DFT results

r²SCAN predicts that B impurity at the (10-13) symmetric tilt boundary with [1-210] tilt axis in hexagonal close-packed Ru (most stable interstitial site, one solute atom per 0.67 nm²) (remark: this method missed its lab check) has an E_seg vs. interstitial solute in bulk Ru (E_seg < 0: segregation favored) of -1.98 eV.